Simulation summary

* Ta3Nb5P8 (space group Cm), neutral Nb vacancy (site 2 of 5), 32-atom cell: r²SCAN mean outward shift of the defect site's first shell of neighbours -0.017 Å, largest shift of a host atom 0.066 Å